GaAlAs₂ (#156), (112̄0)-oriented surface, film thickness 8.0 Å
functional: SevenNet-l3i5 (machine-learned potential)
surface energy: 0.6 J/m²

hcp Hf, (101̄0)-oriented surface, film thickness 8.2 Å
functional: DFT-PBE
vacuum work function: 3.9 eV
measured: Hf (hcp, P63/mmc): work function = 3.9 eV (photoemission)

SnGe₃ (#160), (112̄0)-oriented surface, 8.3 Å film with H-terminated surfaces
functional: DFT-PBEsol
valence band maximum below the vacuum level: 4.5 eV

sinoite (Si₂N₂O), Sb incorporated on the Si sublattice (SbSi), 1 of 12 replaced
functional: DFT-PBEsol
total spin magnetic moment of the cell: 0.999 μ_B
maximum spin magnetic moment on a single atom: 0.215 μ_B

TiNbSi₄ (#38), neutral Nb-on-Ti antisite defect (NbTi), 30-site supercell
functional: DFT-r2SCAN
average outward displacement of the defect's nearest neighbors: 0.029 Å
maximum displacement of a host atom from its unrelaxed position: 0.043 Å

LiZn, (111) film, about 11 Å thick, with Cu for the outermost Li
functional: PBEsol+D3(BJ)
vacuum work function: 4.4 eV

ZnHg2S2Se (P1)
functional: DFT-PBE
atomic volume: 26 Å^3/atom

WGeSi (#107), (100)-oriented surface, film thickness 4.9 Å
functional: DFT-PBE
vacuum work function: 4.8 eV